Calculated properties

Crystal, Symmetry, System, Theory, Remark, Result, experiment
AlB2-type NbB2, P6/mmm, "+3.6% biaxial strain in the (10-10) plane, other dimensions held", HSE12s, -, density of electronic states g(E) within roughly 0.2 eV on either side of the Fermi level 0.324 states/eV per atom; mean magnitude of the group velocity on the Fermi surface 9.080 10⁵ m/s, -
Mg2Sc6O, Fm-3m, -, SCAN+rVV10, -, density of electronic states g(E) within roughly 0.2 eV on either side of the Fermi level 0.955 states/eV per atom, -
MgCd3Se3Te, Pmm2, in the MgPb3Se3Te lattice, N12, "doubtful: a control may not isolate what it is meant to, or may not be quite as described", density of electronic states g(E) within roughly 0.2 eV on either side of the Fermi level 0.087 states/eV per atom, -
EuZnIn, Imm2, "(001) plane strained biaxially by +1.6%, remaining dimensions unchanged", DFT-PBEsol, doubtful, density of electronic states g(E) within roughly 0.2 eV on either side of the Fermi level 1.741 states/eV per atom, -
Nb2C3, Cmcm, in the Nb2B3 lattice, DFT-PBEsol, -, density of electronic states g(E) within roughly 0.2 eV on either side of the Fermi level 0.463 states/eV per atom, -
Mn3Fe2Pd2, R3m, in the Mn3Fe2Co2 lattice, DFT-PBEsol, -, density of electronic states g(E) within roughly 0.2 eV on either side of the Fermi level 1.324 states/eV per atom, -
MgCu2SnTe4, Amm2, -, optB88-vdW, -, density of electronic states g(E) within roughly 0.2 eV on either side of the Fermi level 0.315 states/eV per atom, -
Fe7Co2, P-3m1, -, SOGGA11, -, density of electronic states g(E) within roughly 0.2 eV on either side of the Fermi level 0.585 states/eV per atom; spin polarization near E_F -4.92 %; maximum site-projected spin moment 2.622 μ_B, -
ScPtCoCu, Pmmm, -, WC, -, density of electronic states g(E) within roughly 0.2 eV on either side of the Fermi level 0.909 states/eV per atom; mean magnitude of the group velocity on the Fermi surface 2.195 10⁵ m/s; spin polarization near E_F -74.26 %; maximum site-projected spin moment 0.682 μ_B, -
WAs, I4_1md, -, LDA (VWN), -, density of electronic states g(E) within roughly 0.2 eV on either side of the Fermi level 0.653 states/eV per atom; mean magnitude of the group velocity on the Fermi surface 3.959 10⁵ m/s, -
UAs (uranium monoarsenide), Fm-3m, -, mTASK, -, density of electronic states g(E) within roughly 0.2 eV on either side of the Fermi level 2.120 states/eV per atom; mean magnitude of the group velocity on the Fermi surface 1.193 10⁵ m/s; spin polarization near E_F 89.91 %; maximum site-projected spin moment 2.514 μ_B, "ordered moment 1.92 μB (NaCl type, for U, type I phase, just above the 63 K moment-jump transition, neutron diffraction)"
LaIrGa5, P4/mmm, on the lattice of LaCoGa5, optB88-vdW, -, density of electronic states g(E) within roughly 0.2 eV on either side of the Fermi level 0.300 states/eV per atom, -
Y4Ru2NiGa, R-3m, -, DFT-PBEsol, -, density of electronic states g(E) within roughly 0.2 eV on either side of the Fermi level 0.627 states/eV per atom, -
Zr2CoNi3Ge3, Amm2, "(001) plane strained biaxially by +2%, remaining dimensions unchanged", DFT-PBEsol, -, "density of electronic states g(E) within roughly 0.2 eV on either side of the Fermi level 0.718 states/eV per atom; E(ε) − E(0) 14.30 meV per atom; average in-plane normal stress (+ tensile, − compressive) 7.768 GPa", -
YCuSi, P4/nmm, -, AM05+U+SOC, -, density of electronic states g(E) within roughly 0.2 eV on either side of the Fermi level 0.387 states/eV per atom, -
PtGe (platinum monogermanide), P6_3/mmc, -, DFT-r2SCAN, -, density of electronic states g(E) within roughly 0.2 eV on either side of the Fermi level 0.410 states/eV per atom; mean magnitude of the group velocity on the Fermi surface 8.309 10⁵ m/s; arithmetic mean of the Voigt and Reuss shear moduli 51.32 GPa; Young's modulus (Voigt–Reuss–Hill average) 139.8 GPa; elastic modulus C11 212.3 GPa; elastic modulus C12 148.7 GPa, -